DFT results

Nb2VIr [Ama2], recoil-free γ-ray resonance absorption by iridium-193 by r2SCAN → isomer shift (IS) at the Ir site relative to Ir metal 1.87 mm/s
BaPbGeO4 [P212121] by r2SCAN → elastic tensor component C11 91.9 GPa, elastic tensor component C12 33.2 GPa, elastic tensor component C13 49.7 GPa, elastic tensor component C22 58.5 GPa, elastic tensor component C23 38.0 GPa, elastic tensor component C33 113 GPa